{"compound": "amorphous mixed oxide of indium, gallium and zinc in the atomic proportions 2:1:2", "system": "Zn atom (neighbours O at 1.98, 2.00 and 2.00 Å; H at 1.65 Å; nearest metal In at 2.94 Å; 1.65 Å from the defect) at interstitial H (charge -1; as H on metal; nearest metals Zn at 1.7 Å, Ga at 2.0 Å, Zn at 2.0 Å, Ga at 3.1 Å and Zn at 3.2 Å)", "method": "r2SCAN", "remark": "such values missed their lab check; a learned potential made the glass; usually not the lowest form at this charge", "QCC C_Q for Zn-67 [MHz]": -14.7, "asymmetry parameter of the nuclear quadrupole interaction": 0.68}
{"compound": "amorphous In-Zn oxide (In:Zn = 1:5)", "system": "Zn atom (bonded to 4 O at 1.89 to 2.09 Å), defect-free, quenched sample 5", "method": "r2SCAN with semicore states", "remark": "such values missed their lab check; a learned potential made the glass", "QCC C_Q for Zn-67 [MHz]": -21.5}
{"compound": "amorphous mixed oxide of indium, gallium and zinc in the atomic proportions 1:4:1", "system": "Zn atom (bonded to 5 O; 3.19 Å from the defect) at interstitial H (charge -1; as H on metal; nearest metals Ga at 1.7 Å, Ga at 1.8 Å, Ga at 2.7 Å, Ga at 2.9 Å and Zn at 3.2 Å)", "method": "HSE06 on r2SCAN geometries", "remark": "such values missed their lab check; a learned potential made the glass; usually not the lowest form at this charge", "QCC C_Q for Zn-67 [MHz]": 16.3}
{"compound": "indium zinc oxide (amorphous, 1 In per 1 Zn)", "system": "Zn atom (bonded to 4 O; 3.73 Å from the defect) at an O vacancy (charge +2; the missing O was bonded to 1 In and 2 Zn; nearest metals Zn at 2.1 Å, Zn at 2.1 Å, In at 2.5 Å, In at 3.4 Å and Zn at 3.5 Å)", "method": "r2SCAN", "remark": "such values missed their lab check; a learned potential made the glass", "QCC C_Q for Zn-67 [MHz]": 16.9, "asymmetry parameter of the nuclear quadrupole interaction": 0.83}
{"compound": "amorphous mixed oxide of indium, gallium and zinc in the atomic proportions 1:2:1", "system": "Zn atom (bonded to 4 O; 3.95 Å from the defect) at interstitial H (charge +1; as a hydroxyl; nearest metals Zn at 2.3 Å, In at 2.4 Å, Ga at 2.6 Å, In at 2.6 Å and Ga at 2.8 Å)", "method": "r2SCAN", "remark": "such values missed their lab check; a learned potential made the glass", "QCC C_Q for Zn-67 [MHz]": 14.4, "asymmetry parameter of the nuclear quadrupole interaction": 0.06}
{"compound": "amorphous mixed oxide of indium, gallium and zinc in the atomic proportions 3:1:2", "system": "Zn atom (bonded to 4 O; 2.92 Å from the defect) at interstitial H (charge -1; as H on metal; nearest metals In at 1.8 Å, Zn at 2.0 Å, Ga at 2.7 Å, In at 2.8 Å and Zn at 2.9 Å)", "method": "LAK on r2SCAN geometries", "remark": "such values missed their lab check; a learned potential made the glass; usually not the lowest form at this charge; includes a lasting rearrangement of the glass; the sign means little, as η is near 1", "QCC C_Q for Zn-67 [MHz]": -21.6}
{"compound": "amorphous mixed oxide of indium, gallium and zinc in the atomic proportions 5:1:6", "system": "Zn atom (bonded to 3 O and 1 H; to 4 O without the defect; 1.65 Å from the defect) at an O vacancy holding one H (charge -1; as H on metal; the missing O was bonded to 1 In and 2 Zn; nearest metals Zn at 1.9 Å, Zn at 2.0 Å, In at 2.4 Å, In at 2.7 Å and Zn at 2.8 Å)", "method": "r2SCAN", "remark": "such values missed their lab check; a learned potential made the glass; metals trap two of the electrons, and in HSE06 such forms are almost never as stable as charge +1", "QCC C_Q for Zn-67 [MHz]": -11.1, "asymmetry parameter of the nuclear quadrupole interaction": 0.49}
{"compound": "amorphous mixed oxide of indium, gallium and zinc in the atomic proportions 2:1:3", "system": "Zn atom (bonded to 4 O; 2.24 Å from the defect) at two interstitial H from a split H2 (charge 0; as one H on metal and a hydroxyl; the metals nearest to either H are Zn at 1.7 Å, Zn at 1.8 Å, Zn at 2.2 Å, In at 2.6 Å and In at 2.8 Å)", "method": "LAK on r2SCAN geometries", "remark": "such values missed their lab check; a learned potential made the glass", "QCC C_Q for Zn-67 [MHz]": 15.5}
{"compound": "gallium zinc oxide (amorphous, 5 Ga per 1 Zn)", "system": "Zn atom (bonded to 4 O; 3.14 Å from the defect) at interstitial H (charge +1; as a hydroxyl; nearest metals Ga at 2.3 Å, Zn at 2.3 Å, Ga at 2.6 Å, Ga at 2.7 Å and Ga at 2.8 Å)", "method": "HSE06 on r2SCAN geometries", "remark": "such values missed their lab check; a learned potential made the glass; includes a lasting rearrangement of the glass", "QCC C_Q for Zn-67 [MHz]": 13.4}
{"compound": "amorphous Ga-Zn oxide (Ga:Zn = 1:5)", "system": "Zn atom (bonded to 4 O; 3.31 Å from the defect) at an O vacancy with one H 2.1 Å away (charge -1; as H on metal; the missing O was bonded to 1 Ga and 2 Zn; the metals nearest to the vacant site are Ga at 1.4 Å, Zn at 1.7 Å, Zn at 1.7 Å, Zn at 2.9 Å and Ga at 3.2 Å)", "method": "LAK on r2SCAN geometries", "remark": "such values missed their lab check; a learned potential made the glass; metals trap two of the electrons, and in HSE06 such forms are almost never as stable as charge +1", "QCC C_Q for Zn-67 [MHz]": 8.8}
{"compound": "amorphous mixed oxide of indium, gallium and zinc in the atomic proportions 1:3:6", "system": "Zn atom (bonded to 5 O at 1.94 to 2.22 Å), defect-free, melt-quenched sample 7", "method": "r2SCAN with semicore states", "remark": "such values missed their lab check; a learned potential made the glass", "QCC C_Q for Zn-67 [MHz]": -17.5}
{"compound": "amorphous In-Zn oxide (In:Zn = 5:1)", "system": "Zn atom (bonded to 5 O; to 4 O without the defect; 3.35 Å from the defect) at an O vacancy holding two H (charge 0; as two H on metals; the missing O was bonded to 3 In; nearest metals In at 1.8 Å, In at 2.2 Å, In at 2.3 Å, In at 3.1 Å and In at 3.3 Å)", "method": "LAK on r2SCAN geometries", "remark": "such values missed their lab check; a learned potential made the glass; includes a lasting rearrangement of the glass", "QCC C_Q for Zn-67 [MHz]": 18.5}
{"compound": "amorphous mixed oxide of indium, gallium and zinc in the atomic proportions 3:2:1", "system": "Zn atom (with a share of the trapped electrons; neighbours O at 1.94, 2.04 and 2.21 Å; nearest metal Ga at 2.51 Å; 1.56 Å from the defect) at an O vacancy (charge 0; the missing O was bonded to 1 Ga and 3 Zn; nearest metals Zn at 1.6 Å, Ga at 1.7 Å, Zn at 2.3 Å, Zn at 2.5 Å and In at 3.2 Å)", "method": "r2SCAN", "remark": "such values missed their lab check; a learned potential made the glass; the sign means little, as η is near 1", "QCC C_Q for Zn-67 [MHz]": 20.7, "asymmetry parameter of the nuclear quadrupole interaction": 0.90}
{"compound": "amorphous mixed oxide of indium, gallium and zinc in the atomic proportions 2:3:1", "system": "Zn atom (bonded to 4 O at 1.88 to 2.03 Å), defect-free, melt-quenched sample 7", "method": "r2SCAN with semicore states", "remark": "such values missed their lab check; a learned potential made the glass", "QCC C_Q for Zn-67 [MHz]": -21.6}
{"compound": "gallium zinc oxide (amorphous, 2 Ga per 1 Zn)", "system": "Zn atom (bonded to 4 O at 1.90 to 2.00 Å), defect-free, melt-quenched sample 5", "method": "LAK on r2SCAN geometries", "remark": "such values missed their lab check; a learned potential made the glass", "QCC C_Q for Zn-67 [MHz]": -12.8}
{"compound": "amorphous mixed oxide of indium, gallium and zinc in the atomic proportions 2:1:1", "system": "Zn atom (bonded to 3 O; 3.90 Å from the defect) at an O vacancy holding one H (charge -1; as H on metal; the missing O was bonded to 1 In, 1 Ga and 1 Zn; nearest metals Ga at 1.5 Å, In at 1.9 Å, Zn at 2.4 Å, Ga at 3.4 Å and Ga at 3.6 Å)", "method": "HSE06 on r2SCAN geometries", "remark": "such values missed their lab check; a learned potential made the glass; it may ionize in a larger cell; metals trap two of the electrons, and in HSE06 such forms are almost never as stable as charge +1", "QCC C_Q for Zn-67 [MHz]": 52.1}
{"compound": "indium zinc oxide (amorphous, 1 In per 2 Zn)", "system": "Zn atom (bonded to 4 O; 2.98 Å from the defect) at an O vacancy holding one H (charge -1; as H on metal; the missing O was bonded to 2 In and 2 Zn; nearest metals Zn at 1.9 Å, In at 1.9 Å, Zn at 2.4 Å, In at 2.6 Å and Zn at 3.0 Å)", "method": "r2SCAN", "remark": "such values missed their lab check; a learned potential made the glass; it may ionize in a larger cell; metals trap two of the electrons, and in HSE06 such forms are almost never as stable as charge +1", "QCC C_Q for Zn-67 [MHz]": 18.1, "asymmetry parameter of the nuclear quadrupole interaction": 0.88}
{"compound": "amorphous InGaZnO4", "system": "Zn atom (bonded to 5 O; to 4 O without the defect; 3.71 Å from the defect) at an O vacancy with one H 2.3 Å away (charge -1; as H on metal; the missing O was bonded to 1 In and 2 Ga; the metals nearest to the vacant site are Ga at 1.5 Å, Zn at 1.6 Å, Zn at 2.3 Å, Ga at 2.5 Å and Ga at 3.0 Å)", "method": "HSE06 on r2SCAN geometries", "remark": "such values missed their lab check; a learned potential made the glass; metals trap two of the electrons, and in HSE06 such forms are almost never as stable as charge +1", "QCC C_Q for Zn-67 [MHz]": 21.9}
{"compound": "amorphous mixed oxide of indium, gallium and zinc in the atomic proportions 4:2:3", "system": "Zn atom (bonded to 4 O; 3.12 Å from the defect) at interstitial H (charge +1; as a hydroxyl; nearest metals In at 2.6 Å, In at 2.7 Å, In at 2.8 Å, In at 2.9 Å and Ga at 3.1 Å)", "method": "LAK on r2SCAN geometries", "remark": "such values missed their lab check; a learned potential made the glass", "QCC C_Q for Zn-67 [MHz]": 28.0}
{"compound": "gallium zinc oxide (amorphous, 1 Ga per 1 Zn)", "system": "Zn atom (bonded to 4 O at 1.95 to 2.13 Å), defect-free, melt-quenched sample 6", "method": "LAK on r2SCAN geometries", "remark": "such values missed their lab check; a learned potential made the glass", "QCC C_Q for Zn-67 [MHz]": 18.8}
{"compound": "amorphous mixed oxide of indium, gallium and zinc in the atomic proportions 1:1:4", "system": "Zn atom (bonded to 4 O at 1.88 to 2.00 Å), defect-free, melt-quenched sample 6", "method": "r2SCAN with semicore states", "remark": "such values missed their lab check; a learned potential made the glass", "QCC C_Q for Zn-67 [MHz]": -18.2}
{"compound": "amorphous Ga-Zn oxide (Ga:Zn = 1:2)", "system": "Zn atom (bonded to 4 O at 1.92 to 2.09 Å), defect-free, quenched sample 5", "method": "LAK on r2SCAN geometries", "remark": "such values missed their lab check; a learned potential made the glass", "QCC C_Q for Zn-67 [MHz]": 17.4}
{"compound": "amorphous mixed oxide of indium, gallium and zinc in the atomic proportions 3:1:1", "system": "Zn atom (bonded to 4 O; to 5 O without the defect; 2.43 Å from the defect) at an O vacancy with one H 3.9 Å away (charge +1; as H on metal; the missing O was bonded to 1 In and 3 Zn; the metals nearest to the vacant site are Zn at 2.0 Å, Zn at 2.1 Å, Zn at 2.4 Å, In at 2.5 Å and In at 3.0 Å)", "method": "r2SCAN", "remark": "such values missed their lab check; a learned potential made the glass", "QCC C_Q for Zn-67 [MHz]": -19.6, "asymmetry parameter of the nuclear quadrupole interaction": 0.80}
{"compound": "indium zinc oxide (amorphous, 1 In per 3 Zn)", "system": "Zn atom (bonded to 4 O; 2.44 Å from the defect) at interstitial H (charge -1; as H on metal; nearest metals Zn at 1.7 Å, Zn at 1.8 Å, Zn at 2.4 Å, Zn at 3.0 Å and Zn at 3.3 Å)", "method": "LAK on r2SCAN geometries", "remark": "such values missed their lab check; a learned potential made the glass; it may ionize in a larger cell; usually not the lowest form at this charge", "QCC C_Q for Zn-67 [MHz]": 16.3}